Compound  Space group  Case  Method  Electron work function [eV]
AlCr  P4/nmm  (001) slab, 11.6 Å film  HSEsol  3.29
Ti2NbSb  -  (110) film, about 10 Å thick (on the ordered crystal's own axes), with Bi for the outermost Sb  HSEsol  4.28
Cd$_2$OSe  Pnma  (100) slab, 15.0 Å film  DFT-PBEsol  4.98
Ge$_3$RhSr  I4mm  (100) slab, 4.4 Å film  r2SCAN+SOC  3.87